Simulation summary

compound	space group	functional	result
CsBi(CO3)2	#4	rev-vdW-DF2	theoretical density 4.81 g/cm³; energy above the convex hull of competing phases 29 meV atom⁻¹
MgTeBr	#10	r2SCAN+rVV10	theoretical density 4.60 g/cm³; energy above the convex hull of competing phases 89 meV atom⁻¹; cohesive energy E_c 3.06 eV/atom